## TaN (P-62m), Ti migration by the vacancy mechanism, on Ta's site, paired with a vacancy of Ta, rich limits set by the pure elements or spontaneous vacancies, ignoring other compounds
PBEsol on r2SCAN geometries results
remark: the same calculation in r2SCAN missed its lab check; may not be converged with the cell's size; diffusion in real samples may be far faster
activation energy of diffusion with equilibrium vacancies, Ta-rich: 7.06 eV
activation energy of diffusion with equilibrium vacancies, N-rich: 4.37 eV